Simulation summary

r²SCAN predicts that Ba3SrCa4Sn2Si2 in P1, No. 1 (2 + 2 superlattice) has an electron effective mass m* of 0.28 m0. MS1 gives Sr4SeSTe2 in Pmm2, No. 25 (remark: doubtful) an electron effective mass m* of 0.39 m0.